HI(ads) → H(ads) + I(ads) over Mo(110) at 2.7 nm⁻² CH2CHCH2 precoverage, 1.12 nm² surface supercell
functional: rev-vdW-DF2
I-H distance in the transition state (breaking bond): 1.90 Å
magnitude of the transition state's imaginary frequency (rigid slab): 445 cm-1
net Bader charge on the adsorbate in the transition state: -0.33 e
zero-point correction to the forward barrier: -0.04 eV